Compound & Space group & System & Method & Remark & Substitution energy E_sub [eV] \\
\hline
tetragonal Co3Fe2 & I4/mmm, tetragonal & iridium incorporated on the cobalt sublattice (8-fold site), 1 out of 15 & HSE & doubtful: it includes the strain energy of another functional's geometry & -0.05 \\
InAl5As2Sb4 & P3m1 & Se substituting for Sb (site 3 of 4), 1 in 12 & PET-OMAD-S+D3(BJ) (machine-learned potential) & - & -0.88 \\
MgCd7SSe7 & P3m1 & Al substituting for Cd (site 6 of 7), 1 in 21 & GGA-PBEsol & - & 0.20 \\
AlGe2O6Ta & - & copper incorporated on the germanium sublattice in a sheet, 1 out of 6 & DFT-LDA & doubtful: it includes the strain energy of another functional's geometry & 2.56 \\
SrPdSb & I41md & La substituting for Sr, 1 in 10 & r²SCAN & - & -0.70 \\
B20 NiSi & P213, cubic & iron incorporated on the nickel sublattice, 1 out of 16 & SevenNet-0 (machine-learned potential) & - & -0.19 \\
orthorhombic AlMoW2 & Ama2, orthorhombic & vanadium incorporated on the molybdenum sublattice, 1 out of 8 & PET-OMat-S (machine-learned potential) & - & -0.06 \\
triclinic Ga5Rh3 & P-1, triclinic & mercury incorporated on the gallium sublattice (site 2 of 5), 1 out of 20 & HSE & - & 1.79 \\
tetragonal AgGaZn & I4mm, tetragonal & indium incorporated on the zinc sublattice, 1 out of 9 & GGA-PBEsol & doubtful & 0.47 \\
orthorhombic CoHfSi & Pnma, orthorhombic & tungsten incorporated on the hafnium sublattice, 1 out of 8 & GGA-PBEsol & - & 1.17 \\
Cu3Au-type Pt3V & - & silver incorporated on the platinum sublattice, 1 out of 24 & HSE & - & 1.12 \\
M'-YTaO4 & P2/c & Ca substituting for Y, 1 in 4 & N12 & doubtful: it includes the strain energy of another functional's geometry & 4.17 \\